Calculated properties

Formula; Space group; System; Functional; Remark; Electron affinity at the semilocal level [eV]; Semi-local DFT ionization potential (IP) [eV]; measured
(110) zinc orthosilicate phase II surface; -; -; r2SCAN meta-GGA; about 1.9 eV less on a face of like energy; 5.26; 8.67; -
NaLuS2; R-3m; (10-14) surface; r²SCAN+rVV10; about 0.5 eV less on a face of like energy; 2.84; 5.44; -
(10-11) K4Zr5O12 surface; P-3m1; -; r²SCAN+rVV10; edges about 0.7 eV higher on a face of like energy; 2.04; 5.65; -
Li2HgSBr2; Cmc21; (100) surface; r²SCAN+rVV10; "from the mean of two faces 0.3 eV apart; about 0.4 eV more on a face of like energy"; 2.96; 6.77; -
(0001) NASICON-type calcium zirconium phosphate surface; -; -; r²SCAN+rVV10; -; 2.68; 7.78; -
(0001) alpha-trisilicon tetranitride surface; -; -; r²SCAN+rVV10; -; 1.75; 7.06; Si3N4 (amorphous): electron affinity 2.1 eV
lithium hexafluoroantimonate(V) (LiSbF6); Fm-3m; (100) surface plane; r²SCAN+rVV10; -; 4.82; 10.91; -
(11-20) HgCd4Te5 surface; R3m; -; r²SCAN+rVV10; -; 4.74; 5.36; -
Li2PdF6; P42/mnm; (110) surface; r²SCAN+rVV10; about 1.1 eV less on a face of like energy; 7.06; 9.56; -
magnesium indium telluride (MgIn2Te4); I-4; (100) surface plane; r²SCAN+rVV10; about 0.4 eV less on a face of like energy; 4.36; 6.03; -
In2GeTe; I-42d; (110) surface; r²SCAN+rVV10; -; 4.57; 4.82; -
(0001) NaBC surface; P6_3/mmc; -; r²SCAN+rVV10; -; 1.74; 3.10; -
KScO2; R-3m; (10-14) surface; r²SCAN+rVV10; -; 0.20; 4.35; -
(110) CuZn2InSe4 surface; I-42m; -; r²SCAN+rVV10; -; 4.49; 5.31; -
PrGaO3; Pnma; (100) surface; r²SCAN+rVV10; "about 0.7 eV less on a face of like energy; 4f levels left out"; 2.39; 6.98; -
diarsenic trisulfide (As2S3); P-1; (001) surface plane; r²SCAN+rVV10; -; 4.50; 5.78; -